With rev-vdW-DF2, we obtain for the band of the Si-H stretch of SiH bonded to three Si (3 modes per cell) at the reacting site after the step Si-H* + SiCl4 → Si-SiCl3* + HCl on 2×1-reconstructed (100) face of silicon with one hydrogen atom chemisorbed on every dimer atom (lateral cell size 1.2 nm²) (remark: the product may have lower forms) an intensity-weighted band centre (harmonic) of 2110 cm⁻¹.
Calculations on the band of the Si-O stretch of O bonded to Hf and Si (mixed with the Hf-O stretch of O bonded to Hf and Si; one mode per cell) at the reacting site after the step O-H* + HfBr4 → O-HfBr3* + HBr on OH-terminated α-cristobalite SiO2(101) with 4.9 single Si-OH groups per nm² (lateral cell size 1.6 nm²) with r2SCAN+rVV10 (remark: such values missed their lab check in r2SCAN+rVV10; the product may have lower forms) yield a harmonic frequency of 1025 cm⁻¹ and a harmonic frequency of the deuterated isotopologue (D replacing H) of 1026 cm⁻¹.